Calculated properties

Formula & Symmetry & Theory & Result \\
\hline
ScNi$_4$Ga & Cmmm, no. 65 & HSE06 hybrid DFT & density of states within about 0.2 eV of the Fermi level 0.358 states/eV per atom \\
Ti4Zr & I4/m & r2SCAN meta-GGA & density of states within about 0.2 eV of the Fermi level 1.347 states/eV per atom; Drude plasma energy (mean over directions) 3.137 eV; Drude plasma energy (in the basal plane) 3.361 eV; Drude plasma energy (along c) 2.631 eV; resistivity times mean free path, ρλ (mean over directions) 15.21 10⁻¹⁶ Ω m²; resistivity times mean free path, ρλ (in the basal plane) 13.80 10⁻¹⁶ Ω m² \\